DFT results

NiMnInAl (P4mm, #99), m/n superlattice, m = 1, n = 1
functional: r²SCAN
remark: doubtful: it includes the strain energy of another functional's geometry
enthalpy of formation: -0.26 eV per atom

HgCdTe2 (P3m1, #156)
functional: GGA-PBE
enthalpy of formation: -0.32 eV per atom

Ga2In2Sb3P (Cmm2, #35), m/n superlattice, m = 1, n = 1
functional: GGA-PBEsol
remark: doubtful: it includes the strain energy of another functional's geometry
enthalpy of formation: -0.09 eV per atom

NbTaCS (Imm2, #44)
functional: AM05
enthalpy of formation: -0.75 eV per atom

PdNiCo2GeSi3 (Pm, #6), m/n superlattice, m = 2, n = 2
functional: LDA
enthalpy of formation: -0.57 eV per atom

Nb2Y2N4SeS (P3m1, #156), m/n superlattice, m = 2, n = 2
functional: PET-MAD-S 1.6 (machine-learned potential)
enthalpy of formation: -1.60 eV per atom

PtNi3FeY (P-6m2, #187)
functional: GGA-PBEsol
enthalpy of formation: -0.33 eV per atom

Au2CuIn (Pmmm)
functional: WC
remark: doubtful: it includes the strain energy of another functional's geometry
enthalpy of formation: -0.11 eV per atom

VHfSiGe (Pmm2, #25)
functional: rVV10
remark: doubtful: it includes the strain energy of another functional's geometry
enthalpy of formation: -0.17 eV per atom

SnSSe, sheet
functional: PBE+D3(BJ)
enthalpy of formation: -0.37 eV per atom

NiCoIr2Ru4 (P4/mmm, #123), m/n superlattice, m = 1, n = 1
functional: LDA
remark: doubtful: it includes the strain energy of another functional's geometry
enthalpy of formation: 0.12 eV per atom

MoSSe, isolated sheet
functional: PET-OMAD-S (machine-learned potential)
remark: doubtful: it includes the strain energy of another functional's geometry
enthalpy of formation: -0.83 eV per atom

MoWO6 (Fm-3m), 1 + 1 superlattice
functional: GGA-PBE
enthalpy of formation: -2.01 eV per atom

PtSe2, isolated sheet
functional: PBE+D3(BJ)
enthalpy of formation: -0.21 eV per atom

TiHfS4 (Cmmm)
functional: GGA-PBE
remark: doubtful: it includes the strain energy of another functional's geometry
enthalpy of formation: -1.29 eV per atom

InCuAg2 (Pmm2, #25)
functional: r²SCAN
enthalpy of formation: 0.08 eV per atom

Ti4CN (I-4m2)
functional: GGA-PBEsol
enthalpy of formation: -1.07 eV per atom

Hg4CdZnS2Te4 (P3m1, #156), m/n superlattice, m = 1, n = 1
functional: GGA-PBE
enthalpy of formation: -0.26 eV per atom

HfTiGe2Si2 (P2), 2 + 2 superlattice
functional: GGA-PBE
enthalpy of formation: -0.45 eV per atom

Pt4GeSi3 (Pm, #6)
functional: MACE-MPA-0 (machine-learned potential)
enthalpy of formation: -0.64 eV per atom

TmFe2SiGe (I4mm), 1 + 1 superlattice
functional: PET-OMat-S (machine-learned potential)
enthalpy of formation: -0.57 eV per atom

AlGa3P2SbAs (Cm, #8), m/n superlattice, m = 1, n = 1
functional: PW91
remark: doubtful: it includes the strain energy of another functional's geometry
enthalpy of formation: -0.33 eV per atom

InTlY2O2Se2 (Pmm2, #25), m/n superlattice, m = 1, n = 1
functional: r²SCAN
remark: doubtful: it includes the strain energy of another functional's geometry
enthalpy of formation: -1.80 eV per atom

HfZrTa2S8 (P2/m)
functional: PBE+D3(BJ)
enthalpy of formation: -1.39 eV per atom